Relaxed structures from a DFT study of these cases:
- an O vacancy with added H near the interface of HfO2 on Si(001)
- an O vacancy near the interface of HfO2 on Si(001)

They can include metastable forms and reference structures, such as a clean host or a free molecule. Learned potentials proposed many of the starting structures, and made any amorphous part.

A periodic cell (H5Hf39O89Si104, charge +3), relaxed in r2SCAN:
237
Lattice="10.8885 0 0 0 10.8885 0 -0.3885 -0.5417 31.6355" pbc="T T T"
O 1.314 9.34 0.105
O 1.229 4.112 0.189
Si 7.639 8.313 0.374
Si 0.169 10.486 0.437
Si 5.354 10.639 0.432
Si 2.436 3.038 0.52
Si 0.025 5.152 0.623
Si 7.445 3.143 0.703
Si 5.836 4.943 0.704
Si 2.372 8.206 0.66
Si 1.263 1.299 1.689
Si 9.321 9.444 1.67
Si 6.539 1.294 1.805
Si 9.325 3.994 1.878
Si 3.981 4.086 1.907
Si 1.149 6.718 1.95
Si 6.696 6.752 1.892
Si 3.916 9.457 1.876
Si 8.013 -0.054 3.091
Si 10.735 2.586 3.132
Si 2.563 -0.01 3.18
Si 5.285 8.09 3.221
Si 10.629 8.12 3.18
Si 5.223 2.626 3.254
Si 2.596 5.42 3.259
Si 8.069 5.43 3.27
Si 9.358 1.278 4.519
Si 1.196 3.998 4.519
Si 6.637 4.029 4.549
Si 1.156 9.494 4.505
Si 6.665 9.491 4.515
Si 3.887 1.295 4.62
Si 3.916 6.777 4.618
Si 9.386 6.776 4.637
Si 5.298 -0.062 5.911
Si 10.701 -0.061 5.907
Si 2.531 2.675 5.94
Si 8.01 2.662 5.89
Si 5.279 5.386 5.935
Si 10.763 5.381 5.917
Si 2.52 8.147 5.909
Si 7.991 8.143 5.929
Si 1.163 1.312 7.274
Si 6.645 1.312 7.279
Si 3.906 4.035 7.303
Si 9.369 4.033 7.251
Si 1.204 6.757 7.297
Si 6.636 6.774 7.275
Si 3.909 9.484 7.261
Si 9.352 9.483 7.302
Si 2.55 -0.039 8.609
Si 5.279 2.67 8.649
Si 10.712 2.687 8.632
Si 8.016 5.41 8.602
Si 5.255 8.118 8.627
Si 7.993 -0.043 8.663
Si 2.56 5.405 8.675
Si 10.713 8.114 8.653
Si 3.883 1.31 9.998
Si 9.361 1.342 10.001
Si 1.177 4.034 10.021
Si 6.658 4.071 9.969
Si 9.353 6.742 10.013
Si 3.934 6.767 10.027
Si 1.211 9.489 9.982
Si 6.597 9.478 10.005
Si -0.132 -0.011 11.326
Si 8.018 2.74 11.339
Si 7.941 8.08 11.345
Si 5.223 -0.047 11.37
Si 2.539 2.671 11.383
Si 5.303 5.392 11.368
Si 10.72 5.399 11.397
Si 2.564 8.141 11.361
Si 6.573 1.422 12.618
Si 9.344 9.496 12.567
Si 3.929 4.032 12.716
Si 1.24 6.761 12.721
Si 1.189 1.323 12.784
Si 9.364 4.051 12.791
Si 6.618 6.727 12.796
Si 3.88 9.48 12.788
Si 7.979 0.042 13.801
Si 10.685 8.157 13.931
Si 5.263 2.699 14.123
Si 2.643 5.404 14.104
Si 5.219 8.08 14.143
Si 2.536 -0.026 14.183
Si -0.127 2.718 14.173
Si 7.987 5.367 14.19
Si 6.676 9.598 15.158
Si 9.226 1.317 15.301
Si 9.466 6.772 15.374
Si 1.111 9.426 15.414
Si 1.308 4.083 15.542
Si 3.952 1.312 15.565
Si 6.586 4.022 15.601
Si 3.916 6.726 15.648
Si 8.124 8.341 16.412
Si 10.313 10.594 16.544
Si 5.552 0.014 16.742
Si 0.332 5.894 16.679
Si 1.976 7.637 16.653
Si 7.674 2.3 16.782
Si 2.928 2.968 16.916
Si 5.137 5.198 17.103
O 9.179 9.478 17.236
O 6.997 7.634 17.326
O 6.624 1.125 17.369
O 4.038 4.015 17.673
O 10.577 0.429 18.03
H 8.372 2.852 17.975
O 4.984 9.96 18.014
H 2.115 8.082 18.064
O -0.063 5.486 18.208
O 2.434 2.341 18.387
O 5.732 5.755 18.548
Hf 5.95 8.002 18.959
Hf 9.192 10.234 19.31
Hf 0.926 1.427 19.408
O 7.668 8.995 19.409
O 3.883 7.917 19.574
O 1.671 10.373 19.621
Hf 3.662 9.961 19.689
O 10.552 2.906 19.796
O 8.058 0.914 19.901
Hf 10.052 4.925 19.897
O 8.504 6.181 19.878
O 5.841 2.964 20.082
Hf 3.807 3.228 20.111
O 4.139 1.084 20.31
O 2.405 4.686 20.444
Hf 6.747 4.973 20.408
O 10.041 8.804 20.45
O 8.434 3.794 20.577
O 5.461 9.787 20.639
O 6.417 7.133 20.707
O 10.444 0.436 20.753
Hf 6.219 0.943 20.806
O 1.973 2.126 21.056
O 4.745 5.025 21.054
Hf 8.247 7.861 21.146
Hf 3.314 6.689 21.152
Hf 9.184 2.07 21.31
O 0.242 5.363 21.517
Hf 0.828 9.677 21.516
O 1.493 7.709 21.594
O 2.978 9.952 21.68
O 7.601 9.863 21.927
O 7.313 1.97 22.182
Hf 1.577 3.993 22.174
O 4.441 7.668 22.348
Hf 3.213 0.906 22.408
O 3.698 2.996 22.404
O 6.886 5.003 22.471
O 9.148 6.548 22.485
O -0.178 2.795 22.62
O 5.233 0.508 22.693
Hf 5.653 9.16 22.765
O 2.996 5.509 22.919
O 1.212 0.354 22.963
Hf 0.177 6.874 23.043
O 10.428 8.977 23.115
Hf 4.985 4.556 23.214
O 7.335 7.966 23.296
O 9.077 0.718 23.434
Hf 8.571 9.65 23.792
O 0.867 5.086 24.008
Hf 7.834 5.991 24.031
Hf -0.067 1.402 24.102
Hf 6.846 1.487 24.121
O 5.954 3.228 24.32
O 1.71 7.738 24.377
O 3.226 0.102 24.548
O 5.684 6.009 24.522
O 6.669 10.365 24.482
O 4.848 8.694 24.764
O 9.982 6.69 24.892
H 2.716 0.767 25.036
Hf 2.659 5.975 24.979
O 3.644 4.194 25.069
O 8.613 4.407 25.18
O 0.492 2.837 25.399
Hf 1.626 9.398 25.511
O 0.744 0.326 25.674
O 5.267 1.363 25.709
Hf -0.291 4.792 25.746
O 8.119 1.532 25.751
O 7.651 7.019 25.84
O 8.866 9.576 25.763
Hf 4.882 10.313 25.991
Hf 5.669 7.3 26.095
Hf 4.502 3.043 26.434
O 3.69 6.854 26.494
O 1.462 5.655 26.56
Hf 9.377 7.7 26.655
O 0.355 8.639 26.79
O 3.104 9.524 26.809
Hf 7.917 3.265 26.883
O 6.079 4.196 26.871
O 6.248 9.191 27.048
Hf 0.61 1.798 27.333
O 2.618 2.628 27.323
O 9.937 3.353 27.252
Hf 8.097 -0.158 27.38
O 9.933 5.944 27.519
O 9.915 0.484 27.848
O 4.56 0.268 28.003
O 7.184 1.662 28.033
O 6.178 6.728 28.083
Hf 2.475 6.672 28.208
O 8.961 8.9 28.269
O 1.493 0.197 28.505
O 3.798 5.221 28.609
O 4.849 2.921 28.728
O 7.955 4.267 28.735
Hf -0.036 9.727 28.802
Hf 5.975 4.881 28.894
Hf 3.173 9.936 28.926
O 0.632 2.926 29.041
Hf 10.213 4.58 29.025
O 1.664 8.473 29.018
O 4.306 8.289 29.133
O 6.971 -0.497 29.202
Hf 2.612 3.574 29.156
O 1.322 5.329 29.183
Hf 6.322 8.436 29.238
Hf 5.728 1.146 29.331
O 7.459 7.278 30.462
O 4.417 -0.153 30.599
O 10.231 10.334 30.553
O 2.846 2.374 30.72
H 7.226 2.269 30.834
O 5.403 4.843 30.767
O 9.849 5.115 30.869
H 2.639 6.999 31.126
O 6.056 8.933 31.511

A periodic cell (H5Hf39O89Si104, charge +2, net moment 1 μB), relaxed in r2SCAN:
237
Lattice="10.8885 0 0 0 10.8885 0 -0.3885 -0.5417 31.6355" pbc="T T T"
O 1.333 9.347 0.126
O 1.244 4.134 0.213
Si 7.64 8.338 0.363
Si 0.167 10.477 0.424
Si 5.349 10.654 0.424
Si 2.444 3.048 0.518
Si 0.028 5.167 0.616
Si 7.455 3.142 0.707
Si 5.855 4.944 0.706
Si 2.384 8.207 0.672
Si 1.26 1.303 1.673
Si 9.324 9.449 1.676
Si 6.54 1.299 1.809
Si 9.33 4.004 1.874
Si 3.993 4.09 1.907
Si 6.705 6.766 1.884
Si 3.925 9.464 1.881
Si 1.15 6.725 1.955
Si 8.015 -0.048 3.094
Si 10.741 2.591 3.126
Si 2.562 -0.004 3.173
Si 5.293 8.095 3.222
Si 10.63 8.126 3.187
Si 5.229 2.631 3.258
Si 2.6 5.422 3.257
Si 8.074 5.44 3.267
Si 9.363 1.284 4.518
Si 1.202 3.999 4.519
Si 6.644 4.036 4.55
Si 1.16 9.5 4.507
Si 6.672 9.493 4.519
Si 3.888 1.297 4.618
Si 3.921 6.779 4.617
Si 9.39 6.777 4.641
Si 5.3 -0.062 5.912
Si 10.704 -0.056 5.909
Si 2.534 2.676 5.943
Si 8.015 2.666 5.892
Si 5.283 5.389 5.937
Si 10.768 5.38 5.92
Si 2.525 8.148 5.909
Si 7.995 8.144 5.934
Si 1.167 1.312 7.279
Si 6.65 1.312 7.28
Si 3.911 4.035 7.305
Si 9.375 4.032 7.256
Si 1.21 6.756 7.3
Si 6.639 6.774 7.28
Si 3.914 9.483 7.265
Si 9.357 9.485 7.305
Si 2.554 -0.04 8.612
Si 10.716 2.685 8.64
Si 8.02 5.408 8.606
Si 5.259 8.116 8.634
Si 7.996 -0.044 8.668
Si 5.284 2.668 8.652
Si 2.565 5.403 8.679
Si 10.717 8.113 8.655
Si 3.889 1.306 10.003
Si 9.365 1.337 10.01
Si 1.183 4.03 10.029
Si 6.663 4.067 9.973
Si 9.357 6.74 10.017
Si 3.938 6.763 10.034
Si 1.216 9.486 9.986
Si 6.602 9.475 10.013
Si -0.127 -0.019 11.334
Si 8.019 2.735 11.346
Si 5.227 -0.052 11.378
Si 2.545 2.663 11.39
Si 5.307 5.383 11.375
Si 10.724 5.396 11.403
Si 2.567 8.137 11.366
Si 7.946 8.074 11.354
Si 6.576 1.415 12.628
Si 9.353 9.485 12.578
Si 3.935 4.021 12.726
Si 1.244 6.758 12.727
Si 1.197 1.313 12.794
Si 9.368 4.046 12.796
Si 6.623 6.717 12.804
Si 3.882 9.473 12.795
Si 7.986 0.034 13.806
Si 10.69 8.146 13.95
Si 5.263 2.684 14.141
Si 2.647 5.398 14.104
Si 5.219 8.069 14.147
Si 2.541 -0.038 14.2
Si -0.121 2.714 14.174
Si 7.993 5.359 14.202
Si 6.681 9.586 15.155
Si 9.237 1.31 15.301
Si 9.469 6.761 15.396
Si 1.115 9.414 15.436
Si 1.313 4.078 15.537
Si 3.954 1.296 15.589
Si 6.592 4.011 15.61
Si 3.919 6.713 15.652
Si 8.121 8.335 16.424
Si 10.319 10.596 16.561
Si 0.331 5.868 16.704
Si 1.977 7.614 16.666
Si 5.561 -0.016 16.755
Si 7.683 2.284 16.787
Si 2.915 2.96 16.928
Si 5.142 5.186 17.112
O 9.17 9.483 17.226
O 6.995 7.629 17.332
O 6.644 1.097 17.36
O 4.043 4 17.648
O 10.565 0.437 18.037
H 8.381 2.833 17.98
O 5.011 9.895 17.994
H 2.135 8.044 18.076
O -0.052 5.435 18.224
O 2.37 2.357 18.373
O 5.737 5.746 18.55
Hf 5.952 7.998 18.982
Hf 9.178 10.248 19.305
O 7.664 9 19.415
Hf 0.945 1.408 19.454
O 3.894 7.914 19.575
O 1.656 10.321 19.568
Hf 3.669 10.013 19.695
O 10.556 2.874 19.832
O 8.049 0.927 19.92
Hf 10.071 4.894 19.94
O 8.528 6.172 19.864
O 4.257 1.087 20
O 5.896 3.003 20.117
Hf 3.856 3.174 20.159
O 10.06 8.772 20.337
Hf 6.773 4.973 20.424
O 2.414 4.589 20.455
O 8.452 3.792 20.635
O 6.454 7.136 20.734
O 5.451 9.777 20.659
O 10.442 0.404 20.773
Hf 6.204 0.935 20.805
O 4.753 5.053 21.045
O 1.986 1.983 21.127
Hf 3.324 6.67 21.124
Hf 8.305 7.859 21.153
Hf 9.178 2.044 21.363
Hf 0.828 9.615 21.449
O 0.297 5.329 21.528
O 1.502 7.683 21.571
O 2.946 10.07 21.656
O 7.595 9.895 21.901
O 7.3 1.959 22.231
Hf 1.624 3.902 22.213
O 3.794 2.951 22.326
O 4.398 7.693 22.337
O 9.123 6.415 22.446
O 6.854 4.952 22.495
O -0.211 2.847 22.623
O 5.182 0.535 22.673
Hf 3.128 0.87 22.72
Hf 5.658 9.157 22.753
O 3.016 5.496 22.919
O 10.245 8.825 22.925
Hf 0.154 6.836 22.999
O 1.088 -0.045 23.154
Hf 4.955 4.56 23.19
O 7.367 7.967 23.258
O 9.22 0.738 23.379
Hf 8.576 9.724 23.73
Hf 0.097 1.426 24.045
O 0.88 5.123 24.033
Hf 7.811 6 24.003
Hf 6.751 1.503 24.131
O 5.817 3.229 24.408
O 1.668 7.811 24.357
O 6.653 10.379 24.412
O 5.646 5.996 24.519
O 3.225 -0.07 24.57
O 4.905 8.645 24.759
Hf 2.673 6.084 24.944
O 9.964 6.72 24.859
O 3.48 4.172 25.096
O 8.613 4.42 25.162
H 1.671 3.206 25.26
Hf 1.632 9.592 25.359
O 0.735 2.991 25.458
O 5.233 1.329 25.727
O 8.061 1.545 25.722
O 8.816 9.618 25.724
O 0.636 0.458 25.758
Hf -0.314 4.92 25.757
O 7.659 7.021 25.822
Hf 4.741 10.299 25.942
Hf 5.696 7.307 26.096
Hf 4.491 3.052 26.389
O 1.457 5.775 26.532
O 3.726 6.842 26.503
Hf 9.391 7.791 26.595
O 0.312 8.772 26.729
Hf 7.915 3.277 26.848
O 3.017 9.497 26.816
O 6.069 4.204 26.863
O 6.213 9.202 27.048
O 9.959 3.363 27.176
Hf 8.033 -0.137 27.346
Hf 0.598 1.778 27.441
O 2.592 2.652 27.367
O 9.923 5.998 27.492
O 9.848 0.506 27.887
O 4.494 0.274 27.996
O 7.141 1.69 28.01
O 6.183 6.73 28.097
Hf 2.47 6.708 28.175
O 8.905 8.909 28.243
O 1.449 0.221 28.565
O 4.827 2.95 28.716
O 7.973 4.278 28.706
O 3.789 5.262 28.653
Hf -0.084 9.717 28.753
Hf 5.963 4.882 28.878
Hf 3.135 9.924 28.912
Hf 10.179 4.609 28.999
O 1.621 8.473 29.005
O 0.582 2.963 29.097
O 1.3 5.353 29.133
O 4.295 8.307 29.141
O 6.937 -0.467 29.191
Hf 2.599 3.621 29.16
Hf 6.319 8.456 29.208
Hf 5.674 1.156 29.293
O 7.473 7.316 30.456
O 10.206 10.277 30.543
O 4.397 -0.136 30.607
O 2.843 2.399 30.715
H 7.233 2.27 30.843
O 5.443 4.834 30.769
O 9.862 5.128 30.857
H 2.646 6.995 31.139
O 6.056 8.954 31.515

A periodic cell (H5Hf39O89Si104, charge +2, net moment 1 μB), relaxed in r2SCAN:
237
Lattice="10.8885 0 0 0 10.8885 0 -0.3885 -0.5417 31.6355" pbc="T T T"
O 1.322 9.343 0.133
O 1.22 4.137 0.216
Si 7.634 8.347 0.36
Si 0.166 10.485 0.411
Si 5.343 10.667 0.417
Si 2.427 3.058 0.522
Si 0.01 5.173 0.633
Si 7.445 3.155 0.709
Si 5.839 4.955 0.708
Si 2.379 8.21 0.673
Si 1.252 1.308 1.675
Si 9.319 9.461 1.667
Si 6.531 1.31 1.808
Si 9.317 4.007 1.888
Si 3.98 4.097 1.91
Si 6.698 6.774 1.884
Si 3.919 9.475 1.876
Si 1.145 6.731 1.961
Si 8.009 -0.04 3.09
Si 10.732 2.593 3.132
Si 2.555 0.003 3.173
Si 5.286 8.105 3.22
Si 10.623 8.136 3.183
Si 5.22 2.638 3.259
Si 2.593 5.428 3.264
Si 8.063 5.448 3.272
Si 9.355 1.288 4.521
Si 1.194 4.004 4.522
Si 1.154 9.507 4.507
Si 6.666 9.501 4.518
Si 3.881 1.303 4.62
Si 6.634 4.043 4.553
Si 3.916 6.788 4.618
Si 9.384 6.787 4.64
Si 5.294 -0.055 5.912
Si 10.697 -0.051 5.911
Si 2.528 2.681 5.946
Si 8.008 2.672 5.893
Si 5.276 5.396 5.94
Si 10.761 5.387 5.92
Si 2.518 8.155 5.91
Si 7.989 8.152 5.934
Si 1.161 1.317 7.281
Si 6.644 1.318 7.281
Si 3.904 4.041 7.307
Si 9.368 4.038 7.257
Si 1.204 6.762 7.3
Si 6.635 6.78 7.282
Si 3.909 9.489 7.266
Si 9.352 9.49 7.307
Si 2.55 -0.035 8.614
Si 10.71 2.69 8.641
Si 8.015 5.414 8.607
Si 5.254 8.122 8.635
Si 7.991 -0.039 8.669
Si 5.278 2.673 8.654
Si 2.559 5.409 8.681
Si 10.712 8.118 8.657
Si 3.885 1.311 10.005
Si 9.36 1.341 10.011
Si 1.178 4.035 10.029
Si 6.659 4.072 9.974
Si 9.353 6.744 10.019
Si 3.934 6.767 10.036
Si 1.213 9.49 9.987
Si 6.598 9.48 10.014
Si -0.131 -0.015 11.335
Si 8.015 2.739 11.348
Si 5.224 -0.048 11.379
Si 2.54 2.668 11.392
Si 5.303 5.387 11.377
Si 10.72 5.4 11.404
Si 2.563 8.141 11.369
Si 7.942 8.079 11.355
Si 6.573 1.419 12.631
Si 9.35 9.487 12.58
Si 3.932 4.025 12.727
Si 1.241 6.759 12.729
Si 1.192 1.317 12.795
Si 9.365 4.049 12.798
Si 6.62 6.721 12.805
Si 3.881 9.477 12.796
Si 7.986 0.039 13.808
Si 10.687 8.144 13.952
Si 5.258 2.688 14.142
Si 2.645 5.4 14.109
Si 5.217 8.072 14.149
Si 2.539 -0.035 14.198
Si -0.123 2.717 14.178
Si 7.99 5.361 14.203
Si 6.68 9.589 15.154
Si 9.236 1.314 15.306
Si 9.471 6.755 15.401
Si 1.116 9.414 15.43
Si 1.314 4.079 15.544
Si 3.949 1.299 15.59
Si 6.589 4.014 15.61
Si 3.917 6.714 15.657
Si 8.121 8.333 16.416
Si 10.328 10.6 16.558
Si 5.558 -0.012 16.75
Si 0.334 5.865 16.715
Si 1.975 7.618 16.669
Si 7.678 2.288 16.787
Si 2.915 2.96 16.94
Si 5.144 5.188 17.117
O 9.18 9.478 17.218
O 6.995 7.632 17.329
O 6.633 1.106 17.356
O 4.047 3.998 17.663
O 10.582 0.426 18.04
H 8.372 2.84 17.982
O 5.008 9.905 17.994
H 2.132 8.057 18.076
O -0.032 5.42 18.237
O 2.379 2.36 18.394
O 5.742 5.748 18.553
Hf 5.964 7.988 18.988
Hf 9.205 10.2 19.289
O 7.688 8.971 19.414
Hf 0.96 1.396 19.471
O 3.899 7.9 19.57
O 1.657 10.311 19.574
Hf 3.664 9.985 19.684
O 10.531 2.831 19.821
O 8.034 0.886 19.875
Hf 10.094 4.864 19.949
O 8.553 6.144 19.875
O 4.221 1.081 20.039
O 5.91 2.987 20.089
Hf 3.894 3.18 20.147
O 10.084 8.741 20.332
Hf 6.794 4.965 20.434
O 2.449 4.588 20.47
O 5.46 9.753 20.633
O 8.467 3.768 20.653
O 6.478 7.125 20.731
O 10.438 0.375 20.776
Hf 6.176 0.888 20.793
O 4.781 5.04 21.055
Hf 3.35 6.664 21.131
O 1.915 1.981 21.19
Hf 8.331 7.838 21.164
Hf 9.108 1.952 21.274
O 0.322 5.282 21.545
Hf 0.845 9.592 21.467
O 1.52 7.659 21.571
O 2.961 10.04 21.647
O 7.609 9.902 21.889
O 7.285 1.921 22.187
O 3.802 2.944 22.326
Hf 1.729 3.919 22.254
O 4.43 7.682 22.334
O 9.155 6.387 22.448
O 6.897 4.971 22.488
O 5.188 0.499 22.656
Hf 3.131 0.841 22.715
O 10.563 2.976 22.667
Hf 5.685 9.147 22.764
O 3.035 5.491 22.925
O 10.257 8.802 22.916
H 10.09 3.749 23.012
Hf 0.18 6.813 23.016
O 1.122 -0.08 23.162
Hf 5.008 4.563 23.219
O 7.412 7.974 23.248
O 9.238 0.772 23.364
Hf 8.607 9.738 23.724
O 0.885 5.059 24.031
Hf 7.844 6.011 24.031
Hf 0.135 1.401 24.138
Hf 6.795 1.501 24.127
O 1.686 7.761 24.346
O 5.942 3.247 24.358
O 6.679 10.374 24.411
O 5.714 6.016 24.512
O 3.252 -0.085 24.555
O 4.929 8.649 24.749
O 9.986 6.678 24.86
Hf 2.667 6.024 24.978
O 3.632 4.217 25.065
O 8.628 4.401 25.148
Hf 1.683 9.544 25.35
O 0.444 2.88 25.459
O 5.227 1.358 25.671
O 8.067 1.539 25.732
O 8.86 9.616 25.705
O 0.669 0.373 25.759
Hf -0.292 4.829 25.783
O 7.678 7.039 25.836
Hf 4.776 10.314 25.929
Hf 5.706 7.309 26.101
Hf 4.451 3.033 26.42
O 3.718 6.851 26.493
O 1.467 5.712 26.556
Hf 9.436 7.774 26.593
O 0.367 8.725 26.723
O 3.064 9.493 26.806
Hf 7.882 3.285 26.862
O 6.034 4.198 26.868
O 6.227 9.208 27.039
Hf 8.055 -0.14 27.336
O 2.575 2.694 27.347
O 9.889 3.399 27.284
Hf 0.563 1.844 27.359
O 9.931 5.997 27.508
O 9.859 0.53 27.857
O 4.515 0.304 27.968
O 7.145 1.691 28.008
O 6.169 6.739 28.093
Hf 2.459 6.718 28.184
O 8.942 8.928 28.218
O 1.471 0.242 28.514
O 4.812 2.95 28.731
O 7.919 4.302 28.723
O 3.767 5.273 28.651
Hf -0.053 9.755 28.73
Hf 5.939 4.892 28.884
Hf 3.14 9.955 28.886
Hf 10.172 4.636 29.025
O 1.637 8.501 29.012
O 0.59 2.984 29.071
O 4.297 8.327 29.142
O 6.947 -0.466 29.183
Hf 2.575 3.63 29.165
O 1.287 5.385 29.172
Hf 6.312 8.465 29.205
Hf 5.686 1.163 29.293
O 7.465 7.326 30.453
O 10.233 10.296 30.525
O 4.405 -0.118 30.595
O 2.825 2.41 30.722
H 7.232 2.28 30.846
O 5.409 4.851 30.775
O 9.825 5.139 30.889
H 2.645 6.999 31.143
O 6.051 8.965 31.516

A periodic cell (H5Hf39O89Si104, charge +2, net moment 1 μB), relaxed in r2SCAN:
237
Lattice="10.8885 0 0 0 10.8885 0 -0.3885 -0.5417 31.6355" pbc="T T T"
O 1.321 9.341 0.121
O 1.218 4.115 0.212
Si 7.637 8.327 0.376
Si 0.168 10.482 0.427
Si 5.352 10.652 0.431
Si 2.429 3.043 0.523
Si 0.013 5.156 0.628
Si 7.444 3.15 0.71
Si 5.833 4.949 0.709
Si 2.378 8.205 0.669
Si 1.257 1.299 1.686
Si 9.323 9.45 1.674
Si 6.536 1.302 1.812
Si 9.319 3.999 1.889
Si 3.979 4.087 1.912
Si 6.696 6.76 1.894
Si 3.919 9.463 1.88
Si 1.146 6.721 1.954
Si 8.013 -0.048 3.094
Si 10.733 2.587 3.135
Si 2.56 -0.007 3.179
Si 5.285 8.095 3.225
Si 10.628 8.125 3.184
Si 5.222 2.63 3.26
Si 2.593 5.423 3.262
Si 8.065 5.437 3.277
Si 9.357 1.281 4.524
Si 1.195 4 4.522
Si 1.156 9.498 4.509
Si 6.667 9.495 4.518
Si 3.884 1.297 4.622
Si 6.635 4.034 4.555
Si 3.915 6.78 4.62
Si 9.386 6.78 4.641
Si 5.297 -0.06 5.913
Si 10.7 -0.058 5.911
Si 2.53 2.678 5.944
Si 8.01 2.666 5.894
Si 5.277 5.39 5.94
Si 10.763 5.383 5.921
Si 2.52 8.149 5.912
Si 7.991 8.147 5.933
Si 1.163 1.313 7.278
Si 6.645 1.314 7.282
Si 3.905 4.037 7.306
Si 9.369 4.034 7.256
Si 1.205 6.758 7.301
Si 6.636 6.776 7.279
Si 3.91 9.486 7.265
Si 9.353 9.486 7.306
Si 2.551 -0.037 8.612
Si 10.713 2.688 8.637
Si 8.016 5.412 8.605
Si 5.256 8.12 8.632
Si 7.993 -0.041 8.667
Si 5.28 2.672 8.652
Si 2.561 5.406 8.679
Si 10.713 8.116 8.655
Si 3.885 1.311 10.001
Si 9.363 1.342 10.006
Si 1.179 4.034 10.025
Si 6.66 4.072 9.971
Si 9.354 6.743 10.015
Si 3.935 6.768 10.032
Si 1.213 9.49 9.984
Si 6.599 9.479 10.01
Si -0.129 -0.013 11.331
Si 8.019 2.741 11.342
Si 7.943 8.08 11.349
Si 5.224 -0.046 11.372
Si 2.543 2.67 11.387
Si 5.305 5.391 11.372
Si 10.723 5.4 11.399
Si 2.564 8.142 11.364
Si 6.575 1.422 12.62
Si 9.349 9.492 12.574
Si 3.932 4.03 12.721
Si 1.241 6.761 12.724
Si 1.194 1.321 12.789
Si 9.367 4.052 12.792
Si 6.622 6.726 12.8
Si 3.881 9.48 12.789
Si 7.982 0.042 13.8
Si 10.687 8.15 13.942
Si 5.267 2.696 14.129
Si 2.645 5.404 14.105
Si 5.218 8.079 14.142
Si 2.54 -0.029 14.19
Si -0.122 2.721 14.172
Si 7.994 5.368 14.195
Si 6.678 9.596 15.152
Si 9.233 1.317 15.294
Si 9.468 6.768 15.393
Si 1.115 9.419 15.421
Si 1.311 4.085 15.541
Si 3.957 1.309 15.57
Si 6.593 4.023 15.601
Si 3.921 6.724 15.647
Si 8.118 8.342 16.417
Si 10.316 10.594 16.542
Si 5.56 0.005 16.744
Si 0.334 5.881 16.703
Si 1.979 7.628 16.659
Si 7.684 2.3 16.78
Si 2.927 2.968 16.918
Si 5.149 5.203 17.105
O 9.172 9.485 17.218
O 6.637 1.12 17.348
O 6.988 7.646 17.327
O 4.045 4.019 17.639
O 10.577 0.432 18.016
H 8.383 2.847 17.973
O 5.004 9.944 18.001
H 2.137 8.068 18.067
O -0.044 5.461 18.227
O 2.416 2.345 18.368
O 5.744 5.755 18.544
Hf 5.963 8.004 18.99
Hf 9.189 10.247 19.301
Hf 0.935 1.42 19.416
O 7.679 8.996 19.416
O 3.899 7.915 19.573
O 1.672 10.345 19.578
Hf 3.673 9.986 19.693
O 10.542 2.877 19.773
O 8.047 0.914 19.904
Hf 10.078 4.897 19.936
O 8.534 6.172 19.87
O 5.891 2.988 20.078
Hf 3.858 3.222 20.141
O 4.185 1.086 20.212
Hf 6.784 4.973 20.423
O 10.057 8.781 20.37
O 2.429 4.641 20.46
O 8.458 3.79 20.627
O 5.478 9.776 20.638
O 10.446 0.415 20.741
O 6.463 7.136 20.728
Hf 6.215 0.934 20.819
O 4.772 5.058 21.042
O 1.975 2.058 21.073
Hf 3.325 6.672 21.14
Hf 8.302 7.864 21.16
Hf 9.189 2.043 21.346
O 0.288 5.325 21.535
Hf 0.842 9.622 21.46
O 1.503 7.673 21.584
O 2.987 9.975 21.649
O 7.602 9.904 21.926
O 7.311 1.954 22.215
Hf 1.629 3.923 22.23
O 3.815 2.983 22.295
O 4.443 7.673 22.339
Hf 3.145 0.918 22.481
O 6.88 4.976 22.489
O 9.135 6.45 22.453
O -0.202 2.839 22.571
O 5.2 0.51 22.695
Hf 5.669 9.157 22.758
O 3.018 5.501 22.925
O 1.167 0.078 23.003
Hf 0.161 6.829 23.017
O 10.305 8.86 22.987
Hf 4.982 4.566 23.203
O 7.378 7.98 23.279
O 9.207 0.754 23.419
Hf 8.606 9.727 23.758
Hf 0.12 1.466 24.042
O 0.875 5.078 24.033
Hf 7.834 6.005 24.022
Hf 6.779 1.5 24.127
O 5.905 3.241 24.376
O 1.678 7.753 24.361
O 5.69 6.016 24.517
O 6.658 10.371 24.476
O 3.223 0.035 24.569
O 4.856 8.675 24.766
O 9.963 6.68 24.873
H 2.803 0.786 25.024
Hf 2.64 5.997 24.967
O 3.618 4.215 25.06
O 8.589 4.413 25.194
O 0.446 2.869 25.457
Hf 1.633 9.439 25.47
O 0.772 0.369 25.695
O 5.186 1.353 25.694
O 8.862 9.59 25.742
O 8.03 1.525 25.762
Hf -0.316 4.801 25.755
O 7.647 7.024 25.845
Hf 4.879 10.292 25.988
Hf 5.667 7.285 26.092
Hf 4.473 3.061 26.408
O 3.684 6.847 26.494
O 1.444 5.682 26.562
Hf 9.378 7.726 26.622
O 0.352 8.676 26.77
O 3.095 9.509 26.81
Hf 7.887 3.275 26.875
O 6.047 4.208 26.88
O 6.251 9.188 27.054
Hf 0.578 1.814 27.325
O 2.601 2.645 27.325
O 9.89 3.365 27.283
Hf 8.079 -0.146 27.36
O 9.921 5.966 27.52
O 9.897 0.491 27.84
O 4.553 0.264 28.002
O 7.173 1.675 28.049
O 6.161 6.73 28.09
Hf 2.438 6.669 28.185
O 8.949 8.904 28.251
O 1.482 0.204 28.515
O 3.769 5.233 28.621
O 4.828 2.928 28.741
O 7.922 4.286 28.742
Hf -0.043 9.73 28.771
Hf 5.948 4.884 28.894
Hf 3.162 9.937 28.913
O 0.611 2.943 29.046
Hf 10.183 4.596 29.021
O 1.655 8.47 29.013
O 6.965 -0.487 29.201
Hf 2.59 3.582 29.151
O 1.295 5.339 29.188
O 4.323 8.321 29.166
Hf 6.331 8.445 29.224
Hf 5.711 1.153 29.32
O 7.465 7.294 30.471
O 10.229 10.311 30.544
O 4.41 -0.129 30.615
O 2.83 2.384 30.725
H 7.238 2.273 30.849
O 5.386 4.852 30.779
O 9.829 5.113 30.881
H 2.645 6.995 31.14
O 6.063 8.952 31.528
